Calculated properties

Compound, Symmetry, Method, V/N [A^3/atom]
Ta7Al, Cmmm, DFT-HSE06, 17.8